Computed values

r2SCAN meta-GGA predicts that one impact of a neutral 25 eV Ar atom on amorphous SiO₂ with 2.1 OSiMe3 and 2.1 OH groups per nm² (normal incidence, b(H) = 1.65 Å and b(O) = 0.92 Å, with H 1.5 Å above and O 1.2 Å below the top, T_s = 0 K) (remark: not checked against measurements; one trajectory, not a mean; a learned potential made the glass) has an irreversible energy change: relaxed slab with the Ar and all ejecta at rest, over the untouched slab and the free projectile of 3.16 eV.

PBEsol on r²SCAN geometries gives one impact of a neutral 25 eV He atom on bare (100) face of W (perpendicular impact, aimed 1.63 Å laterally from a surface W atom at the very top and 1.06 Å from a deeper W atom 1.5 Å beneath the top, 0 K slab) (remark: not checked against measurements; a longer run might end differently; the slab is thin for this impact; one trajectory, not a mean) an irreversible energy change: relaxed slab with the He and all ejecta at rest, over the untouched slab and the free projectile of 5.64 eV.

PBEsol on r²SCAN geometries predicts that one impact of a neutral 15 eV Ar atom on (100)-oriented Si slab with a 2×1 reconstruction and every dimer atom singly terminated by F (incident normally, aimed 0.1 Å from the middle of the widest space between the top atoms, path passing Si 1.2 Å below the top at 1.89 Å and Si 2.5 Å below the top at 0.15 Å, slab at 0 K) (remark: not checked against measurements; one trajectory, not a mean) has a net energy change of the relaxed slab plus any departed species at rest, relative to the pristine slab and the free projectile of 4.91 eV.

PBEsol on r²SCAN geometries gives one impact of a neutral 5 eV O atom on structurally rearranged amorphous Si₃N₄ surface bearing NH₂ and NH groups (0 K slab, normal-incidence trajectory whose line lies 1.12 Å from N 4.2 Å under the top and 0.41 Å from Si 5.2 Å under the top) (remark: not checked against measurements; one trajectory, not a mean; a learned potential made the glass) an irreversible energy change: relaxed slab with the O and all ejecta at rest, over the untouched slab and the free projectile of -2.21 eV.

r2SCAN meta-GGA predicts that one impact of a neutral 25 eV Ar atom on bare (111) face of Al (θ_i = 0° from the normal, aim point 0.1 Å off the topmost Al, impact parameter b = 0.10 Å (top Al) and 1.54 Å (Al, 2.5 Å deep), T_slab = 0 K) (remark: not checked against measurements; one trajectory, not a mean) has a net energy change of the relaxed slab plus any departed species at rest, relative to the pristine slab and the free projectile of 3.16 eV.

RPBE on r²SCAN geometries predicts that one impact of a neutral 15 eV Ar atom on clean amorphous Al₂O₃ surface (0 K slab, normal-incidence trajectory whose line lies 0.79 Å from O 0.6 Å under the top and 0.88 Å from Al 1.2 Å under the top) (remark: not checked against measurements; one trajectory, not a mean; a learned potential made the glass) has a net energy change of the relaxed slab plus any departed species at rest, relative to the pristine slab and the free projectile of 1.87 eV.

PBEsol on r²SCAN geometries gives one impact of a neutral 50 eV Ar atom on bare (111) face of Cu (θ_i = 0° from the normal, aim point 0.1 Å off the topmost Cu, impact parameter b = 0.10 Å (top Cu) and 1.36 Å (Cu, 2.1 Å deep), T_slab = 0 K) (remark: not checked against measurements; a longer run might end differently; one trajectory, not a mean; too near zero to tell its sign) a net energy change of the relaxed slab plus any departed species at rest, relative to the pristine slab and the free projectile of 0.09 eV.